Calculated properties

DFT (PBEsol) run on ZnMg3Se4 (R-3m) finished: elastic constant C13 = 39.72 GPa, elastic constant C33 = 127.8 GPa, elastic constant C44 = 40.67 GPa, Poisson's ratio (Hill average) = 0.252, longitudinal speed of sound in a polycrystal = 5.095 km/s, transverse speed of sound in a polycrystal = 2.934 km/s